Task: estimate the PBEsol+D3(BJ) result for orthorhombic ordered Zn$_{0.5}$Cd$_{0.5}$S$_{0.25}$Se$_{0.25}$Te$_{0.5}$ (space group Amm2, No. 38) (remark: doubtful: the differences between the cells may be largely numerical noise or rounding).
Answer: orientationally averaged effective hole mass (harmonic average) 0.181 m0

Task: estimate the rVV10 result for monoclinic C$_{4}$H$_{6}$As$_{10}$ (space group P2$_{1}$/c, No. 14).
Answer: V/N 18.0 A^3/atom

Q: What does GGA-PBEsol give for hexagonal intermetallic SrIr$_{3}$Zn$_{2}$ (space group P6/mmm, No. 191)?
A: The formation enthalpy is -0.20 eV/atom.

Q: What does GGA-PBEsol give for triclinic Ag1 Cd1 Cu1 Ge1 Se2 Te2 (space group P1, No. 1) (-2% uniaxial strain along [010])?
A: The strain-induced change in total energy is 1.020 meV per atom and the longitudinal stress in uniaxial tension (+) or compression (−) is -0.590 GPa.

Task: estimate the PET-MAD-S 1.6 (machine-learned potential) result for N-Nb$_{2}$O$_{5}$ (-3.6% biaxial strain in the (001) plane).
Answer: strain-induced change in total energy 40.33 meV per atom and mean in-plane stress (negative in compression) -12.93 GPa

Q: What does GGA-PBEsol give for tetragonal intermetallic CaIn$_{2}$Bi (space group P4/mmm, No. 123) (remark: without LO-TO splitting)?
A: The highest phonon wavenumber at q = 0 (without LO–TO splitting) is 174 1/cm.

Q: What does SevenNet-l3i5 (machine-learned potential) give for trigonal Ca1 O6 Se1 Si1 (space group P312, No. 149)?
A: The elastic stiffness coefficient c$_{44}$ is 44.76 GPa, the Poisson's ratio (Voigt–Reuss–Hill average) is 0.278, the longitudinal acoustic velocity (polycrystalline average) is 7.183 km/s, the aggregate shear-wave velocity V$_{S}$ is 3.982 km/s and the Debye temperature from elastic constants is 586.7 K.

Task: estimate the LDA result for tetragonal intermetallic CuMo$_{7}$ (space group P4/mmm, No. 123).
Answer: electronic DOS in a window of about ±0.2 eV centered on the Fermi energy 0.883 states/eV per atom

Q: What does AK13 give for hexagonal MoSe$_{2}$ (molybdenum selenide) (space group P-6m2, No. 187) (at 2 GPa)?
A: The orientationally averaged effective hole mass (harmonic average) is 1.032 m0 and the 50th-percentile optical transition energy is 3.671 eV.
In the lab, MoSe2 (phase not stated) shows a hole mass of 0.67 m_e (monolayer, spin-resolved, lighter of two spin-split valence bands).

Task: estimate the DD-r2SCANH result for trigonal NaMgScI$_{6}$ (sodium magnesium scandium iodide) (space group P312, No. 149).
Answer: calculated minimum direct band gap 4.160 eV

Q: What does SCAN give for rhombohedral Cl1 H1 Li2 (space group R-3m, No. 166)?
A: The electron band mass is 0.48 m0.

Q: What does MACE-MPA-0 (machine-learned potential) give for tetragonal Fe$_{4}$TiSi$_{3}$ (iron titanium silicide) (space group P4/mmm, No. 123)?
A: The formation enthalpy is -0.57 eV/atom.